Computed values

| Compound | Symmetry | Case | Theory | Remark | Result |
|---|---|---|---|---|---|
| wurtzite Al0.67Sc0.33N with La on 8.33% of the cation sites | - | (0001) film at +2% biaxial strain, one quasi-random Al28Sc16La4N48 cell, uniform polarization reversal through the layered hexagonal structure | r2SCAN+rVV10 | - | average anion displacement relative to the cations 0.928 Å; path-averaged dynamical charge of the anion -3.07 e |
| Rh | Fm-3m | Al on Rh's site next to a vacancy of Rh, in the lowest form on its migration path | r2SCAN | a rival form or path lies close; the same calculation in PBEsol missed its lab check | trace of the relaxation volume tensor -4.9 Å3 |